{"formula": "ZrTiGe2", "sg": "R-3m", "case": "(11-20) surface, 7.6 Å film", "xc": "DFT-LDA", "average DOS within approximately ±0.2 eV of the Fermi level [states/eV per atom]": 0.808}
{"formula": "Ca₂N", "case": "(11-20)-oriented film, about 9 Å thick", "xc": "DFT (PBEsol)", "average DOS within approximately ±0.2 eV of the Fermi level [states/eV per atom]": 0.345}
{"formula": "(110)-oriented orthorhombic Ru₃Ni surface", "sg": "Pmmm, #47", "case": "8.6 Å film", "xc": "DFT (PBE)", "average DOS within approximately ±0.2 eV of the Fermi level [states/eV per atom]": 1.293}
{"formula": "(110)-oriented orthorhombic MoB₄ surface", "sg": "Immm, #71", "case": "10.1 Å film", "xc": "DFT (PBE)", "average DOS within approximately ±0.2 eV of the Fermi level [states/eV per atom]": 0.241}
{"formula": "MoNiSi", "sg": "F-43m", "case": "(110) surface, 9.9 Å film", "xc": "DFT (PBE)", "average DOS within approximately ±0.2 eV of the Fermi level [states/eV per atom]": 1.075, "spin polarisation near the Fermi level [%]": 44.66, "largest atomic spin magnetic moment [Bohr magnetons]": 0.711}
{"formula": "HfMoN2", "sg": "P-6m2", "case": "(11-20) surface, 5.4 Å film", "xc": "DFT (PBEsol)", "average DOS within approximately ±0.2 eV of the Fermi level [states/eV per atom]": 0.239}
{"formula": "Nb3V", "sg": "Pmma", "xc": "r2SCAN meta-GGA", "average DOS within approximately ±0.2 eV of the Fermi level [states/eV per atom]": 1.349}
{"formula": "tetragonal HfPdBi", "sg": "I4mm, #107", "xc": "WC", "average DOS within approximately ±0.2 eV of the Fermi level [states/eV per atom]": 0.480, "mean Fermi speed [10⁵ m/s]": 5.345}